PBEsol gives a TiN(001)/a-Ta2O5/TiN(001) sandwich structure with 5.2 additional oxygen atoms per square nanometre (interface (2)) (remark: one small model of the interface; the same calculation in HSE06 failed its lab check) an n-type Schottky barrier height (metal Fermi level to oxide CBM) of 1.45 eV. LAK predicts that a MIM capacitor stack with an amorphous SiO2 dielectric and Pt(111) electrodes (interface (1)) (remark: one small model of the interface; run without spin; the same calculation in HSE06 failed its lab check) has an n-type Schottky barrier height (metal Fermi level to oxide CBM) of 3.20 eV. LAK predicts that a stack of amorphous HfO2 and amorphous SiO2 between TiN(001) electrodes with 1.7 more O per nm² (interface 1 (with the amorphous HfO2)) (remark: one small model of the interface; the same calculation in HSE06 failed its lab check) has an n-type Schottky barrier height (metal Fermi level to oxide CBM) of 1.10 eV. LAK gives a TaN(001)/a-Al2O3/TaN(001) sandwich structure with 4.8 additional oxygen atoms per square nanometre (interface (2)) (remark: one small model of the interface; the same calculation in HSE06 failed its lab check) an n-type Schottky barrier height (metal Fermi level to oxide CBM) of 1.76 eV. LAK predicts that a TiN(001)/a-HfO2/TiN(001) sandwich structure with 5.2 additional oxygen atoms per square nanometre (interface (1)) (remark: one small model of the interface; the same calculation in HSE06 failed its lab check) has an n-type Schottky barrier height (metal Fermi level to oxide CBM) of 2.44 eV. HSE06 gives a Ti3AlC(001)/a-HfO2/Ti3AlC(001) stack (interface (2)) (remark: one small model of the interface; run without spin; this method failed its lab check) an n-type Schottky barrier height (metal Fermi level to oxide CBM) of 0.87 eV. PBEsol gives a TiN(001)/a-ZrO2/TiN(001) sandwich structure with 5.2 additional oxygen atoms per square nanometre (interface (2)) (remark: one small model of the interface; the same calculation in HSE06 failed its lab check) an n-type Schottky barrier height (metal Fermi level to oxide CBM) of 1.40 eV. LAK gives a MIM capacitor stack with an amorphous HfO2 dielectric and Pt(111) electrodes (interface (1)) (remark: one small model of the interface; run without spin; the same calculation in HSE06 failed its lab check) an n-type Schottky barrier height (metal Fermi level to oxide CBM) of 2.77 eV. LAK gives a TaN(001)/a-SiO2/TaN(001) sandwich structure with 4.0 additional oxygen atoms per square nanometre (interface (2)) (remark: one small model of the interface; the same calculation in HSE06 failed its lab check) an n-type Schottky barrier height (metal Fermi level to oxide CBM) of 2.68 eV. r²SCAN gives a stack of monoclinic HfO2(010) between Mo(110) electrodes (interface 2) (remark: one small model of the interface; the same calculation in HSE06 failed its lab check) an n-type Schottky barrier height (metal Fermi level to oxide CBM) of 1.14 eV. LAK gives a stack of amorphous Al2O3 between TiN(001) electrodes with 5.2 more O per nm² (interface 2) (remark: one small model of the interface; the same calculation in HSE06 failed its lab check) an n-type Schottky barrier height (metal Fermi level to oxide CBM) of 2.01 eV. PBEsol gives a MIM capacitor stack with an amorphous Al2O3 dielectric and W(110) electrodes (interface (1)) (remark: one small model of the interface; the same calculation in HSE06 failed its lab check) an n-type Schottky barrier height (metal Fermi level to oxide CBM) of 0.75 eV. LAK gives a stack of amorphous SiO2 between Mo(110) electrodes with 1.8 more O per nm² (interface 1) (remark: one small model of the interface; the same calculation in HSE06 failed its lab check) an n-type Schottky barrier height (metal Fermi level to oxide CBM) of 2.46 eV. LAK gives a stack of amorphous SiO2 between W(110) electrodes with 1.8 more O per nm² (interface 1) (remark: one small model of the interface; the same calculation in HSE06 failed its lab check) an n-type Schottky barrier height (metal Fermi level to oxide CBM) of 2.27 eV. LAK gives a TaN(001)/a-HfO2/TaN(001) stack (interface (1)) (remark: one small model of the interface; the same calculation in HSE06 failed its lab check) an n-type Schottky barrier height (metal Fermi level to oxide CBM) of 0.94 eV. LAK gives a MIM capacitor stack with an amorphous HfO2 dielectric and W(110) electrodes (interface (2)) (remark: one small model of the interface; the same calculation in HSE06 failed its lab check) an n-type Schottky barrier height (metal Fermi level to oxide CBM) of 1.19 eV. r²SCAN gives a stack of monoclinic HfO2(001) between TaC(001) electrodes (interface (1)) (remark: one small model of the interface; the same calculation in HSE06 failed its lab check) an n-type Schottky barrier height (metal Fermi level to oxide CBM) of 0.58 eV. LAK predicts that a MIM capacitor stack with an amorphous Al2O3 dielectric and Pt(111) electrodes (interface (1)) (remark: one small model of the interface; run without spin; the same calculation in HSE06 failed its lab check) has an n-type Schottky barrier height (metal Fermi level to oxide CBM) of 2.68 eV.